First-principles data

cubic perovskite cesium magnesium fluoride, uniaxial [111] strain of +3%, laterally clamped / HSEsol / computed minimum vertical band gap 8.693 eV